First-principles data

r²SCAN gives a (001)-oriented Tb3Pd7P4 surface (C2/m, monoclinic) (outermost layer a half-occupied layer of Pd, subsurface Pd and Tb) an outward shift δz of outer Pd atoms with respect to mid-slab of -0.21 Å. r2SCAN with HSE06 band edges predicts that Li on Ca's site in CaWO4 (I41/a) (in the growth that favours it most) has a formation energy with the Fermi level at midgap of 0.65 eV. r²SCAN gives CuMg9O10 (C2/m) an enthalpy of formation of -2.72 eV per atom. r2SCAN+rVV10 with HSE06 band edges gives a H monovacancy (V_H) in ethylene glycol (C2H6O2) (site 4a at 0.12 0.12 0.32, in equilibrium with the phases into which the crystal would decompose) a defect formation energy of the +1 charge state for E_F at the valence band edge of -1.74 eV, a defect formation energy of the 0 charge state for E_F at the valence band edge of 1.57 eV and a defect formation energy of the -1 charge state for E_F at the valence band edge of 7.05 eV. r²SCAN gives interstitial Ge (Ge_i) diffusion in beryllium oxide (BeO) (P6_3mc, hexagonal) (wurtzite, neutral) a barrier to migration along the (0 0 1) plane of 0.87 eV and an upper bound for the barrier height of long-range 3-D migration of 1.00 eV. HSE gives a N-on-As antisite (N_As) in Mg2AsN3 (Cmc2_1, orthorhombic) a (2−/−) charge transition level above the VBM of 3.52 eV and a (2−/−) charge transition level below the CBM of 0.59 eV. HSE predicts that a vacancy of Hf next to a vacancy of O in monoclinic HfO2 (P21/c) (remark: the host may rearrange around v_Hf–v_O(+2); a lower state of v_Hf–v_O(+2) may be missing; the host may rearrange around v_Hf(0)) has a binding energy ((V_Hf-V_O)²⁺ from V_Hf⁰ + V_O²⁺, positive means attraction) of 0.60 eV. r2SCAN+rVV10 with HSE06 band edges gives an O interstitial (O_i) in Sr4As2O (I4/mmm, tetragonal) (in the growth that favours it most) (remark: further charges may be stable) a formation energy with the Fermi level at midgap of 1.49 eV. r2SCAN with HSE06 band edges gives Si incorporated on the Al sublattice (Si_Al) in ordered AgAlSe1.5S0.5 (C2, monoclinic) (in the growth that favours it most) a defect formation energy of the +1 charge state for E_F at the valence band edge of -0.67 eV and a defect formation energy of the -1 charge state for E_F at the valence band edge of 3.82 eV. HSE predicts that O vacancy in Y(SeO3)F (P21/m) (site 2e at 0.08 0.25 0.48) has a (+/2+) charge transition level above the VBM of 1.40 eV, a (+/2+) charge transition level below the CBM of 4.10 eV, a (0/+) charge transition level above the VBM of 2.07 eV and a donor ionization energy (0/+) of 3.43 eV. HSE gives a (20-3)-oriented Pb2CdO2Cl2 surface (C2/m, monoclinic) (outermost layer Pb, subsurface O, Cl and O, from the bulk band edges) a valence band maximum below the vacuum level of 6.18 eV. r2SCAN+rVV10 gives the (110) face of thallium gallium telluride (TlGaTe2) (I4/mcm, tetragonal) (outermost layer a half-occupied layer of Tl, subsurface Te, from the bulk band edges) an EA of 3.66 eV.